DFT results

crystal	symmetry	functional	remark	BSE-calculated cross-section σ at the first peak of the carbon K-edge NEXAFS spectrum [Mb]
Sr3La(CN2)2F5	Cm	the Bethe-Salpeter equation for an X-ray absorption spectrum (on r2SCAN's bands)	-	12.2
rhombohedral Al4C3	-	the Bethe-Salpeter equation for an X-ray absorption spectrum (on r2SCAN's bands)	at one of C's 2 sites	2.20
B4C	Cm	the Bethe-Salpeter equation for an X-ray absorption spectrum (on r2SCAN's bands)	at one of C's 3 sites	4.50
Y2O2(CN2)	P-3m1	the Bethe-Salpeter equation for an X-ray absorption spectrum (on r2SCAN's bands)	-	14.2
Ho2CF2	P-3m1	the Bethe-Salpeter equation for an X-ray absorption spectrum (on r2SCAN's bands)	-	2.40
CaAg2(CO3)2	R-3	the Bethe-Salpeter equation for an X-ray absorption spectrum (on r2SCAN's bands)	-	8.10
AlSiCN	P3m1	the Bethe-Salpeter equation for an X-ray absorption spectrum (on r2SCAN's bands)	-	2.50
KCOF3	P21/c	the Bethe-Salpeter equation for an X-ray absorption spectrum (on r2SCAN's bands)	-	20.8
K2CN2	C2/m	the Bethe-Salpeter equation for an X-ray absorption spectrum (on r2SCAN's bands)	-	12.7
Tb2CI2	P-3m1	the Bethe-Salpeter equation for an X-ray absorption spectrum (on r2SCAN's bands)	-	0.90
buetschliite (K2Ca(CO3)2)	-	the Bethe-Salpeter equation for an X-ray absorption spectrum (on r2SCAN's bands)	-	8.80